The reaction Si3H8 → SiH2(SiH3)* + SiH3* (opening one of the surface's Si-O bonds) on dehydrated amorphous SiO2 with 1.4 free OH groups per nm² and strained, exposed Si atoms (simulation cell cross-section 1.45 nm²) was studied in r2SCAN+rVV10 (remark: one patch of a glass that a learned potential made; the slab has a lower form), where its length of the Si-O bond created by the reaction, measured in the product equals 1.68 Å and its length of the new Si-Si bond in the product equals 2.33 Å.
The etch step (*Ge)(*GeH)(*Si)SiH + H2O(g) + H2O(g) → (*Ge)(*GeH)(*Si)Si(OH) + H2(g) + H2O(g) (H2O replacing H, with a second H2O as the proton's relay) on Si0.5Ge0.5(100)-(2×1), with one H on each dimer atom (at a site where one Si atom starts bonded to H at 1.49, Si at 2.36, Ge at 2.40, Ge at 2.45 Å, 1.22 nm² cell) was studied in r2SCAN+rVV10 (remark: one random arrangement of the alloy), where its equilibrium length of the newly formed Si-O bond in the optimized product structure equals 1.66 Å.
The reaction O-H* + SiMe3(NMe2) → O-SiMe3* + HNMe2 (first ligand exchange) on hydroxylated α-Al2O3(1-102), with 4.1 terminal OH and 4.1 bridging OH per nm² (periodic surface cell, 1.22 nm²) was studied in r2SCAN+rVV10 (remark: other bonds change too), where its Si-O internuclear distance across the new bond in the optimized product structure equals 1.63 Å.
The reaction SiMe3Cl → SiMe3* + Cl* (dissociative adsorption) on monoclinic-phase HfO2(-111) with no adsorbates (periodic surface cell, 1.31 nm²) was studied in r2SCAN+rVV10, where its Si-O internuclear distance across the new bond in the optimized product structure equals 1.67 Å and its Cl-Hf internuclear distance across the new bond in the optimized product structure equals 2.44 Å.